First-principles data

Compound & Space group & Theory & Result \\
\hline
Ag$_{2}$HfF$_{6}$ & P2$_{1}$/c, monoclinic & r²SCAN & mean Bader basin volume (Ag) 20.4 Å³; mean Bader basin volume (Hf) 9.7 Å³; mean Bader basin volume (F) 15.4 Å³ \\
Ag$_{2}$SnGeBr$_{6}$ & R3, rhombohedral & r²SCAN+rVV10 & mean Bader basin volume (Ag) 20.7 Å³; mean Bader basin volume (Sn) 25.0 Å³; mean Bader basin volume (Ge) 19.4 Å³; mean Bader basin volume (Br) 35.5 Å³ \\
Cs2TiI5 & I4mm & r²SCAN+U+rVV10 & mean Bader basin volume (Cs) 41.1 Å³; mean Bader basin volume (Ti) 12.6 Å³; mean Bader basin volume (I) 52.2 Å³ \\
LaPt$_{2}$Si & Cmcm, orthorhombic & r²SCAN & mean Bader basin volume (La) 20.6 Å³; mean Bader basin volume (Pt) 24.1 Å³; mean Bader basin volume (Si) 11.3 Å³ \\
cubic AlCl6Cs2K & Fm-3m & r²SCAN+rVV10 & mean Bader basin volume (Cs) 38.4 Å³; mean Bader basin volume (K) 18.9 Å³; mean Bader basin volume (Al) 4.2 Å³; mean Bader basin volume (Cl) 32.1 Å³ \\
InAl$_{2}$SnS$_{6}$ & C2/c, monoclinic & r²SCAN & mean Bader basin volume (In) 15.5 Å³; mean Bader basin volume (Al) 5.3 Å³; mean Bader basin volume (Sn) 17.8 Å³; mean Bader basin volume (S) 29.5 Å³ \\
YPt$_{3}$Ga$_{4}$ & P4/mmm, tetragonal & r²SCAN & mean Bader basin volume (Y) 15.7 Å³; mean Bader basin volume (Pt) 24.8 Å³; mean Bader basin volume (Ga) 13.8 Å³ \\
TiSnBi & Fddd, orthorhombic & r²SCAN & mean Bader basin volume (Ti) 12.7 Å³; mean Bader basin volume (Sn) 27.9 Å³; mean Bader basin volume (Bi) 29.1 Å³ \\
YNpCl$_{6}$ & C2, monoclinic & r²SCAN+rVV10 & mean Bader basin volume (Y) 13.9 Å³; mean Bader basin volume (Np) 21.1 Å³; mean Bader basin volume (Cl) 34.3 Å³ \\
Sc$_{2}$Ti$_{4}$Ge$_{3}$N$_{3}$ & C2/c, monoclinic & r²SCAN & mean Bader basin volume (Sc) 10.0 Å³; mean Bader basin volume (Ti) 9.6 Å³; mean Bader basin volume (Ge) 22.4 Å³; mean Bader basin volume (N) 12.4 Å³ \\
BaGa$_{2}$O$_{4}$ & P6$_{3}$22, hexagonal & r²SCAN & mean Bader basin volume (Ba) 26.2 Å³; mean Bader basin volume (Ga) 9.0 Å³; mean Bader basin volume (O) 16.4 Å³ \\
Ti$_{2}$W$_{2}$Rh & I4/mmm, tetragonal & r²SCAN & mean Bader basin volume (Ti) 9.7 Å³; mean Bader basin volume (W) 18.4 Å³; mean Bader basin volume (Rh) 20.7 Å³ \\